NiCoFe2Cu (P4mm, #99)
functional: PET-OMat-S (machine-learned potential)
formation energy: 0.02 eV per atom

CuAg4Mo3 (P2/m, #10)
functional: SevenNet-0 (machine-learned potential)
remark: without LO-TO splitting
highest zone-center phonon frequency: 214 cm⁻¹

pyrite-type PbO2 (Pa-3), +2% uniaxial strain along [111]
functional: GAM
energy relative to the unstrained cell: 2.405 meV/atom
uniaxial stress, positive in tension: 3.017 GPa

ZnCuSrAs2 (I-4m2, #119)
functional: DFT (PBEsol)
formation energy: -0.54 eV per atom

SnNiRe (P-43m, #215)
functional: DFT (r2SCAN)
formation energy: 0.48 eV per atom

SnU (P4/mmm, #123)
functional: DFT (PBEsol)
longitudinal speed of sound in a polycrystal: 2.916 km/s
transverse speed of sound in a polycrystal: 1.504 km/s
elastic Debye temperature: 177.4 K

HfV5 (Cmmm)
functional: DFT (r2SCAN)
density of states within about 0.2 eV of the Fermi level: 1.594 states/eV per atom

AlAgGeS4 (I-4, #82), +1% strain applied along the [001] axis
functional: DFT (PBEsol)
hole mass (harmonic mean over directions): 1.262 m_e
median energy of the optical transitions: 5.476 eV
energy relative to the unstrained cell: 0.172 meV/atom
uniaxial stress, positive in tension: 0.258 GPa

ordered Sn0.1875Ge0.75Si0.0625 (R3m, #160), +0.8% biaxial strain parallel to (0001)
functional: DFT (PBEsol)
calculated band gap: 0.00 eV

CuAuTe (Cmcm, #63)
functional: MACE-MPA-0 (machine-learned potential)
shear modulus (Hill average): 11.37 GPa
Young's modulus (Hill average): 30.99 GPa
Poisson's ratio (Hill average): 0.362
longitudinal speed of sound in a polycrystal: 2.400 km/s
transverse speed of sound in a polycrystal: 1.116 km/s
elastic Debye temperature: 130.6 K

SiMnSe4 (C2/m), -0.5% biaxial strain in the (100) plane
functional: rVV10
calculated band gap: 0.00 eV

C4H5N3O2 (P1, #1), under 2 GPa pressure
functional: EV93
hole mass (harmonic mean over directions): 1.500 m_e